Computed values

Within HSE12s+SOC, the Cd2SeTe (010) surface [Pmc21] (film thickness 7.7 Å) (remark: doubtful: it includes the strain energy of another functional's geometry) is found to have a specific surface energy of 0.23 J m⁻².
Within WC, Hg2Zn2S3Se [Cm] (remark: doubtful: it includes the strain energy of another functional's geometry) is found to have an enthalpy of formation of -0.47 eV/atom.